Computed values

MoPt3 in Pmmn, no. 59 | DFT (r2SCAN) | optical dielectric constant (real part, 633 nm) 4.1 | imaginary part of the dielectric function at 633 nm 47
Mg3CuAg4 in I4/mmm, no. 139 | DFT (r2SCAN) | optical dielectric constant (real part, 633 nm) -12 | imaginary part of the dielectric function at 633 nm 4.6